Calculated properties

At the r²SCAN level, MoOs3Al2 intermetallic (P-3m1) shows a B0 of 285 GPa.
According to an independent-particle absorption spectrum (r2SCAN, shifted to HSE06's gap), ordered Sn0.5Ge0.5O2 (Pbcn) (gap: HSE06, wavelength: 589, thickness: 500) has a calculated energy of the absorption threshold above the fundamental gap of 0.16 eV, a refractive index at a wavelength of 589 nm of 1.97 and a 589 nm birefringence of 0.041.
At the GGA-PBEsol level, CaRe9Ru50 intermetallic (P-62m) shows a density of 13.76 g/cm^3, an energy relative to competing phases of 49 meV atom⁻¹ and an electronic density of states at the Fermi level N(EF) of 0.66 per eV per atom.
At the r²SCAN level, ordered MgSe0.5S0.5 (Pmmn) shows a magnetic moment of 0.00 μ_B/atom.
At the r2SCAN+rVV10 level, BiInS3 (Pm) shows a density of 5.51 g/cm^3, an energy relative to competing phases of 53 meV atom⁻¹ and a cohesive energy of 3.45 eV atom⁻¹.
At the PET-MAD corrected by r2SCAN+U, by classical dynamics level, geikielite (MgTiO3) (R-3) (element: O, temperature: 1200, vacancies: 2) (remark: from simulated cells that differ widely) shows a log10 of the O tracer diffusion coefficient (or its upper bound) at 1200 K with 2% O vacancies, from MD with a DFT-corrected potential of -7.94 cm²/s, a log₁₀ of the 1200 K O ionic conductivity σ (O vacancy fraction 2%, may be an upper limit) of -2.40 log₁₀ of S/cm and an Arrhenius barrier E_act for O diffusion at a vacancy fraction of 2% on O sites, by MD with a DFT-corrected force field of 0.84 eV.
According to HSE, Fr3WAsSe3 (Pnma) has a calculated band gap Eg of 2.08 eV.
At the r²SCAN level, NbFeOsAl intermetallic (F-43m) shows a modulus of rigidity (G) of 140 GPa and a Young's modulus (Y) of 353 GPa.